First-principles data

gaseous Ru(thd)2(CO)2, thd: 2,2,6,6-tetramethyl-3,5-heptanedionato | PBE0-D3(BJ) | shortest Ru-O distance (centre to ligand) 2.039 Å | longest Ru-O distance (centre to ligand) 2.049 Å | Ru-C distance (centre to ligand) 1.862 Å | intrinsic atomic orbital charge on the central Ru 0.93 e | Bader charge on the central Ru 1.41 e